First-principles data

According to LDA on r2SCAN+rVV10 geometries, a free-standing (011) film of 12 cation layers cut from non-polar orthorhombic (Pbcn) Hf0.5Zr0.5O2 (indexed on a 4.9 × 5.7 × 5.2 Å cell, Hf and Zr in alternate planes, bare) (remark: not checked against measurements) has a specific surface energy (mean of both faces) of 1.76 J m⁻², an E − E(bulk monoclinic P21/c) of 544.7 meV per cation, an energy of the parent bulk crystal relative to the bulk monoclinic (P21/c) phase of 194.4 meV per cation and an absolute difference in E<sub>vac</sub> between the top and bottom surfaces of 0.37 eV. At the r2SCAN on r2SCAN+rVV10 geometries level, an M-phase (P21/c) HfO<sub>2</sub> (-111) film with 5 layers of metal ions and vacuum on both sides (after adsorption of 1 H<sub>2</sub>O per 44 Å² on each of the two surfaces) (remark: the same calculation in r2SCAN+rVV10 missed its lab check) shows a specific surface energy (mean of both faces, relative to the crystal and free H2O at 0 K) of 0.70 J m⁻² and an energy of adsorption on the initially bare film, per H<sub>2</sub>O (negative when energetically favoured) of -1.534 eV. According to r2SCAN on r2SCAN+rVV10 geometries, an M-phase (P21/c) ZrO<sub>2</sub> (100) film with 6 layers of metal ions and vacuum on both sides (after adsorption of 4 H<sub>2</sub>O per 28 Å² on each of the two surfaces) (remark: the same calculation in r2SCAN+rVV10 missed its lab check) has a specific surface energy (mean of both faces, relative to the crystal and free H2O at 0 K) of -0.86 J m⁻² and an energy of adsorption on the initially bare film, per H<sub>2</sub>O (negative when energetically favoured) of -1.118 eV.